Computed values

TiTaN2 (#164); PET-OMAD-S (machine-learned potential); shear modulus (VRH average) 165.7 GPa; VRH Young's modulus 416.5 GPa; elastic modulus C11 468.6 GPa; elastic modulus C12 145.6 GPa; elastic modulus C13 188.6 GPa; elastic modulus C33 617.6 GPa
AgIrS2 (#166); optB88-vdW (remark: without LO-TO splitting); highest phonon wavenumber at q = 0 (without LO–TO splitting) 410 cm-1
NaIrS2 (R-3m); hybrid DFT (HSE06); lattice parameter a 3.630 angstrom; c-axis length 18.66 angstrom; ρ 6.536 g/cc; ⟨dNN⟩ 2.511 angstrom; mean interatomic distance between sulfur and its 3 nearest neighbouring atoms 2.392 angstrom
Mg4TaO5 (#87); hybrid DFT (HSE06); lowest ω_opt(Γ) (< 0 if imaginary) 60.39 cm-1
HfMoC (P31m); MS1 (remark: doubtful: it includes the strain energy of another functional's geometry); formation energy per atom -0.4 eV per atom
MgCdZn2O4 (#119); r2SCAN+D3(BJ) (remark: doubtful: it includes the strain energy of another functional's geometry); formation energy per atom -1.8 eV per atom
Si2Te3 (#166); r2SCAN+rVV10; ρ 5.581 g/cc; ⟨dNN⟩ 2.737 angstrom; lattice parameter a 3.900 angstrom; c-axis length 29.74 angstrom; mean bond length between the Si site and its 6 nearest neighbours 2.782 angstrom [measured: Si2Te3 (hexagonal, P-31c): density = 4.5 g/cm³]
In2SSe2 (#9); DFT-LDA; reciprocal of the direction-averaged inverse hole effective mass 0.419 mₑ
Hf2TiNbGe2 (#115); PET-OMat-S (machine-learned potential); lowest ω_opt(Γ) (< 0 if imaginary) 89.93 cm-1
SP2O6F2 (#147); DFT-LDA; me* 3.14 mₑ
MnRe2FeB4 (#6); PET-OMat-S (machine-learned potential); transverse elastic wave velocity in the polycrystal 3.221 km/s; Debye temperature derived from elastic moduli 510.9 K
La2Ag2O5 (#12), at a pressure of 2 GPa; DFT (PBEsol); lowest ω_opt(Γ) (< 0 if imaginary) 68.43 cm-1
ordered Zn0.5Cd0.5Te (#26); r2SCAN+D4; highest phonon frequency at q = 0 for the cell used in the calculation 179.5 cm-1
MoP2 (#12), at a pressure of 9 GPa; hybrid DFT (HSE06); volume per atom 14 Å³ per atom
VAlO3 (#148); DFT (PBEsol); total magnetic moment per atom 0.4 μB/atom
HfMoP (#189); BEEF-vdW; formation energy per atom -1.0 eV per atom
RbCdYBr5Cl (#1), uniaxial ε_[001] = +2%, ε⊥ = 0; hybrid DFT (HSE06); calculated band gap Eg 4.7 eV
Cd4Hg2S4TeSe (#1), +1.5% (001) biaxial strain; DFT (r2SCAN); longest Cd bond length in the first coordination shell 2.821 angstrom; out-of-plane strain ε⊥ for the (001) orientation -1.461 %
SnSi5 (#119); PET-OMAD-S (machine-learned potential); volume per atom 22 Å³ per atom
Zr2RuSi2 (#71); mBEEF; electronic density of states near the Fermi level (within about 0.2 eV) 0.537 states/eV per atom
ScAu5 (#123); DFT (r2SCAN); electronic density of states near the Fermi level (within about 0.2 eV) 0.359 states/eV per atom; direction-averaged Drude plasma frequency 5.449 eV; Drude ħω_p (ab-plane component) 5.705 eV; ħω_p,c 4.897 eV; ⟨ρλ⟩ (orientational average) 12.83 10⁻¹⁶ Ω m²; basal-plane ρλ 12.39 10⁻¹⁶ Ω m²
K2CdThTe3S (#6); r2SCAN+D4; formation energy per atom -1.3 eV per atom
AgAlSn (#216); DFT-LDA; incompressibility 80 GPa
CsHSe (#6); RPA@r2SCAN (remark: doubtful: it includes the strain energy of another functional's geometry); formation energy per atom -0.8 eV per atom [measured: CsHSe (Pm-3m): formation enthalpy = -36.7 kcal/mol (298 K)]
CsKH4N2 (#6); optB88-vdW; calculated minimum vertical band gap 1.915 eV
Cs2NaYCl6 (#225); HSE06@PBE; calculated band gap Eg 6.7 eV
Co2NiCu3Sn6 (#148); PET-OMAD-S (machine-learned potential) (remark: without LO-TO splitting); highest phonon wavenumber at q = 0 (without LO–TO splitting) 245 cm-1
Hf4InB2P (#187), lattice parameters set to Nb4InB2P values; DFT (r2SCAN); basal-plane resistivity due to electron-phonon scattering at 300 K 25.46 μΩ cm; c-axis ρe-ph at 300 K 281.1 μΩ cm; λe-ph 0.520; electron mean free path at 300 K 4.823 nm
NiAuBi3 (#11); optB86b-vdW; volume per atom 25 Å³ per atom
rutile SnO2, +3.6% (110) biaxial strain; DFT (r2SCAN); out-of-plane strain ε⊥ for the (110) orientation -1.309 %
NiIn6 (#123); BEEF-vdW; electronic density of states near the Fermi level (within about 0.2 eV) 0.545 states/eV per atom
Na3H2At (#139); DFT (r2SCAN); volume per atom 21 Å³ per atom